DFT results

## HfO$_2$ in Pca2$_1$, orthorhombic, silicon-on-hafnium substitution (Si$_{Hf}$), charge +1, spin 1/2, about C1 symmetry, nucleus: O with 3 Hf at 2.00 to 2.22 Å, 2.84 Å from the atom with the most spin
HSE06 results
remark: the electron may be partly the host's own
net p spin on the atom (in its PAW sphere): 0.023 electrons

## β-Si$_3$N$_4$, carbon-on-nitrogen substitution paired with an interstitial oxygen atom (C$_{N}$–O$_{i}$), charge 0, spin 1/2, on the N site with 3 Si at a mean 1.74 Å, about Cs symmetry, nucleus: N with 3 Si at 1.72 to 1.74 Å, 4.01 Å from the atom with the most spin, mean of 2 alike
HSE06 results
net p spin on the atom (in its PAW sphere): 0.009 electrons